Simulation summary

* In/F co-doped BaTiO3 perovskite (1 In replacing Ti and 1 F replacing O per 8 f.u.), lowest-energy config. found, stress σ = 0, s.g. P1: r2SCAN+rVV10 (remark: not checked against measurements) greatest distance of any O atom from its ideal site 0.17 angstrom, greatest distance of any F atom from its ideal site 0.04 angstrom